We ran PBEsol on the (11-20) surface of MgPb3 (P-6m2) (3.5 Å film) and found that its work function is 3.97 eV.
When Zn6Se3Te2S (P1, triclinic) is calculated with PBE+D3(BJ) (remark: doubtful: it includes the strain energy of another functional's geometry), the E_form is -0.44 eV/atom.
We ran PBE on MgCdAlIn3S8 (R3m) and found that its E_form is -0.78 eV/atom.
We ran PBEsol on the (10-10) surface of w-BN (P63mc) (13.2 Å film) and found that its EA is 2.71 eV. Experiment gives BN (cubic, F-43m) an electron affinity of -0.3 eV.